Crystal	System	Functional	Remark	Result
InGaZnO$_4$ in a low-density amorphous state at 5.24 g/cm³	mean spectrum of 8 random O atoms, sample 4, generated by quenching, no defect introduced, smeared by 1 eV, energy axis anchored to the peak position measured for ZnO	r2SCAN with half a core hole	such values missed their lab check; a learned potential made the glass	E$_{onset}$ (O K-edge, σ = 0.25 Mb) 531.89 eV; centroid energy of the O K-edge absorption spectrum between 528 and 548 eV 538.81 eV; photon energy hν of the single maximum in the O K-edge photoabsorption cross-section 536.8 eV
amorphous In-Ga-Zn oxide (In:Ga:Zn = 1:3:2)	O atom (neighbours Ga at 1.82 Å (which has 4 O), Zn at 1.98 Å (5 O), In at 2.05 Å (5 O)), defect-free, quenched sample 3, 1 eV broadening, energy scale calibrated to ZnO's measured peak	LAK with a full core hole on r2SCAN geometries	such values missed their lab check; a learned potential made the glass	E$_{onset}$ (O K-edge, σ = 0.25 Mb) 532.02 eV; centroid energy of the O K-edge absorption spectrum between 528 and 548 eV 538.59 eV; energy position of peak 1 of 4 in the O K-edge X-ray absorption near-edge structure 535.4 eV; energy position of oxygen K-edge XANES peak 2 of 4 537.8 eV; energy of the 3rd of 4 absorption maxima at the oxygen K edge 543.3 eV; O K-edge XAS peak position (4th of 4 peaks) 547.0 eV
a-InGaZnO (In:Ga:Zn = 10:1:1)	O atom (neighbours In at 2.07 Å (which has 5 O), In at 2.10 Å (6 O), In at 2.13 Å (6 O); 2.88 Å from the defect) at an O vacancy (charge 0; the missing O was bonded to 3 In; nearest metals In at 1.9 Å, In at 2.0 Å, In at 2.3 Å, In at 3.5 Å and In at 3.8 Å), broadening width 1 eV, energies corrected to reproduce the experimental peak in ZnO	LAK with a full core hole on r2SCAN geometries	such values missed their lab check; a learned potential made the glass; it may ionize in a larger cell	E$_{onset}$ (O K-edge, σ = 0.25 Mb) 530.84 eV; centroid energy of the O K-edge absorption spectrum between 528 and 548 eV 538.00 eV; energy position of peak 1 of 2 in the O K-edge X-ray absorption near-edge structure 534.5 eV; energy position of oxygen K-edge XANES peak 2 of 2 539.3 eV
Ga$_2$O$_3$ in the amorphous phase	O atom (neighbours Ga at 1.83 Å (which has 4 O), Ga at 1.92 Å (5 O), Ga at 1.99 Å (3 O); 3.23 Å from the defect) at an O vacancy (charge 0; the missing O was bonded to 3 Ga; nearest metals Ga at 1.6 Å, Ga at 1.6 Å, Ga at 3.0 Å, Ga at 3.1 Å and Ga at 3.8 Å), broadening width 1 eV, energies corrected to reproduce the experimental peak in ZnO	LAK with a full core hole on r2SCAN geometries	such values missed their lab check; a learned potential made the glass	E$_{onset}$ (O K-edge, σ = 0.25 Mb) 532.68 eV; centroid energy of the O K-edge absorption spectrum between 528 and 548 eV 538.35 eV; energy position of peak 1 of 3 in the O K-edge X-ray absorption near-edge structure 534.5 eV; energy position of oxygen K-edge XANES peak 2 of 3 536.4 eV; energy of the 3rd of 3 absorption maxima at the oxygen K edge 540.9 eV
a-InGaZnO (In:Ga:Zn = 1:1:2)	O atom (neighbours Zn at 1.92 Å (which has 5 O), Ga at 2.06 Å (6 O), Zn at 2.08 Å (4 O), In at 2.12 Å (6 O)), sample 2, generated by quenching, no defect introduced, smeared by 1 eV, energy axis anchored to the peak position measured for ZnO	r2SCAN with half a core hole	such values missed their lab check; a learned potential made the glass	E$_{onset}$ (O K-edge, σ = 0.25 Mb) 532.11 eV; centroid energy of the O K-edge absorption spectrum between 528 and 548 eV 538.95 eV; energy position of peak 1 of 3 in the O K-edge X-ray absorption near-edge structure 535.3 eV; energy position of oxygen K-edge XANES peak 2 of 3 538.2 eV; energy of the 3rd of 3 absorption maxima at the oxygen K edge 546.3 eV
amorphous In-Ga-Zn oxide (In:Ga:Zn = 2:1:2)	O atom (of a hydroxyl; neighbours Zn at 1.93 Å (which has 4 O), Zn at 2.07 Å (4 O), In at 2.43 Å (5 O); H at 0.979 Å; 0.98 Å from the defect) at interstitial H (charge +1; as a hydroxyl; nearest metals Zn at 2.4 Å, Zn at 2.5 Å, In at 2.8 Å, Ga at 3.0 Å and In at 3.1 Å), 1 eV broadening, energy scale calibrated to ZnO's measured peak	LAK with a full core hole on r2SCAN geometries	such values missed their lab check; a learned potential made the glass	E$_{onset}$ (O K-edge, σ = 0.25 Mb) 533.54 eV; centroid energy of the O K-edge absorption spectrum between 528 and 548 eV 539.09 eV; energy position of peak 1 of 2 in the O K-edge X-ray absorption near-edge structure 536.8 eV; energy position of oxygen K-edge XANES peak 2 of 2 543.8 eV